Q: What does transition-state theory on r2SCAN+rVV10 give for tetrakis(tert-butoxo)hafnium adsorbed on a full inhibitor layer of pyridine (bound by pyridine → C5H4N* + ½ H2; 4.7 per nm²), less one molecule per cell, on clean W(110) (1.48 nm² slab cell, gas phase at 10 Pa) (remark: not checked against measurements; with estimated vibrations)?
A: The log10 of the equilibrium fractional coverage by the intact molecule at 250 °C, ignoring reactions is -4.4.

Q: What does transition-state theory on optB88-vdW//r2SCAN+rVV10 give for benzaldehyde adsorbed on amorphous Al<sub>2</sub>O<sub>3</sub> with 7.2 OH/nm² (1.11 nm² slab cell, gas phase at 10 Pa) (remark: not checked against measurements; one patch of a glass that a learned potential made; the slab has a lower form)?
A: The log10 of the equilibrium fractional coverage by the intact molecule at 250 °C, ignoring reactions is -2.1.